a free-standing (100) film of 6 cation layers cut from polar orthorhombic (Pca21) HfO2 (polar axis c, 1×2 cell, bare, doped with 1 N for O and 1 F for O per 51 Å² cell, dopants in the second cation layer) was studied in r²SCAN on r²SCAN+rVV10 geometries (remark: not checked against measurements; the doped film is only metastable), where its N dopant solution energy vs. HF and NH3 taken in and H2O expelled equals 1.918 eV per N and its doping-induced change in the vacuum level difference (dopant-side surface minus opposite surface) equals -0.42 eV.